{"formula": "TaTe2Br6", "sg": "P-1", "xc": "HSE06 hybrid DFT", "calculated direct band gap [eV]": 1.40}
{"formula": "caesium hexafluorotantalate (CsTaF6)", "sg": "P4_2/mcm", "xc": "HSE06 hybrid DFT", "calculated direct band gap [eV]": 8.70}
{"formula": "Rb2LiGaF6 (rubidium lithium gallium fluoride)", "sg": "P-3m1", "xc": "HSE06 hybrid DFT", "calculated direct band gap [eV]": 8.74}
{"formula": "Rb2K2OF2", "sg": "Cmmm", "xc": "HSE06 hybrid DFT", "calculated direct band gap [eV]": 2.32}
{"formula": "NaBi(CO3)2", "sg": "R32", "xc": "HSE06 hybrid DFT", "calculated direct band gap [eV]": 5.22, "D_calc [g/cm3]": 4.53}
{"formula": "As4O9", "sg": "R-3m", "xc": "r2SCANh", "calculated direct band gap [eV]": 4.42, "D_calc [g/cm3]": 4.96, "energy above the convex hull of competing phases [meV/atom]": 118}
{"formula": "CsRbZrF6 (cesium rubidium zirconium fluoride)", "sg": "R3", "xc": "HSE06 hybrid DFT", "calculated direct band gap [eV]": 9.09}
{"formula": "Ca2Mg2As2O", "sg": "I4/mmm", "xc": "HSE06 hybrid DFT", "calculated direct band gap [eV]": 1.77}
{"formula": "RbF3 (rubidium fluoride)", "sg": "R-3m", "xc": "PBE0", "calculated direct band gap [eV]": 5.43, "D_calc [g/cm3]": 2.38, "energy above the convex hull of competing phases [meV/atom]": 83}
{"formula": "Sr2ScPaO6", "sg": "I4/m", "xc": "HSE06 hybrid DFT", "calculated direct band gap [eV]": 5.55}
{"formula": "CuZn2GaTe4 (copper zinc gallium telluride)", "sg": "I-42m", "xc": "HSE06 hybrid DFT", "calculated direct band gap [eV]": 1.70}
{"formula": "Na3LaAl2P4 (sodium lanthanum aluminum phosphide)", "sg": "P2/c", "xc": "HSE06 hybrid DFT", "calculated direct band gap [eV]": 1.99}
{"formula": "thallous nitrite (TlNO2)", "sg": "P3_1", "xc": "DFT (PBEsol)", "calculated direct band gap [eV]": 1.77}
{"formula": "Na2Ca2ThO5 (sodium calcium thorium oxide)", "sg": "C2/m", "xc": "HSE06 hybrid DFT", "calculated direct band gap [eV]": 5.54}
{"formula": "LiAuCl2 (lithium gold chloride)", "sg": "R-3m", "xc": "HSE06+D3", "calculated direct band gap [eV]": 4.57, "D_calc [g/cm3]": 5.62, "energy above the convex hull of competing phases [meV/atom]": 29}
{"formula": "LiTlS (lithium thallium sulfide)", "sg": "P2_13", "xc": "HSE06 hybrid DFT", "calculated direct band gap [eV]": 2.72}
{"formula": "NaMg(SO4)F", "sg": "C2/c", "xc": "HSE06 hybrid DFT", "calculated direct band gap [eV]": 7.78, "D_calc [g/cm3]": 2.90, "energy above the convex hull of competing phases [meV/atom]": -6}
{"formula": "NiVF6 (nickel vanadium fluoride)", "sg": "R-3", "xc": "HSE06 hybrid DFT", "calculated direct band gap [eV]": 3.36}
{"formula": "zinc aluminum telluride (ZnAl2Te4)", "sg": "I-4", "xc": "HSEsol", "calculated direct band gap [eV]": 2.52, "calculated band gap in the presence of spin-orbit coupling [eV]": 2.08, "D_calc [g/cm3]": 4.99, "energy above the convex hull of competing phases [meV/atom]": -23, "experiment": "density = 4.95 g/cm³ (defect chalcopyrite, structure uncertain)"}
{"formula": "Tl4HgTe3 (thallium mercury telluride)", "sg": "Iba2", "xc": "HSE06 hybrid DFT", "calculated direct band gap [eV]": 0.84}
{"formula": "CsYHgTe3 (cesium yttrium mercury telluride)", "sg": "Cmcm", "xc": "HSEsol", "calculated direct band gap [eV]": 1.68, "calculated band gap in the presence of spin-orbit coupling [eV]": 1.42, "D_calc [g/cm3]": 6.12, "energy above the convex hull of competing phases [meV/atom]": -18}
{"formula": "Rb2FeO3 (rubidium iron oxide)", "sg": "C2/m", "xc": "r2SCAN+U", "calculated direct band gap [eV]": 1.17}
{"formula": "Ba2GaNbO6 (barium gallium niobium oxide)", "sg": "Fm-3m", "xc": "r2SCANh", "calculated direct band gap [eV]": 4.67, "D_calc [g/cm3]": 6.81, "energy above the convex hull of competing phases [meV/atom]": -5}
{"formula": "CuZn2GaSe4 (copper zinc gallium selenide)", "sg": "Pmn2_1", "xc": "r2SCANh", "calculated direct band gap [eV]": 1.83, "D_calc [g/cm3]": 5.41, "energy above the convex hull of competing phases [meV/atom]": 7}